Calculated properties

glassy Ga2O3, O atom (bonded to 3 Ga; 3.10 Å from the defect) at an O vacancy (charge +2; the missing O was bonded to 3 Ga; nearest metals Ga at 2.0 Å, Ga at 2.2 Å, Ga at 2.6 Å, Ga at 3.1 Å and Ga at 3.4 Å) | HSE06 on r²SCAN geometries (remark: such values missed their lab check; a learned potential made the glass) | C_Q(¹⁷O): 6.11 MHz
a-In–Ga–Zn–O with cation ratio In:Ga:Zn = 2:1:1, O atom (bonded to 2 In and 1 Zn; 3.37 Å from the defect) at an O vacancy holding one H (charge -1; as H on metal; the missing O was bonded to 2 In and 1 Ga; nearest metals In at 2.0 Å, In at 2.1 Å, Ga at 2.1 Å, Zn at 2.7 Å and Zn at 3.2 Å) | LAK on r²SCAN geometries (remark: such values missed their lab check; a learned potential made the glass; it may ionize in a larger cell; metals trap two of the electrons, and in HSE06 such forms are almost never as stable as charge +1) | C_Q(¹⁷O): -4.61 MHz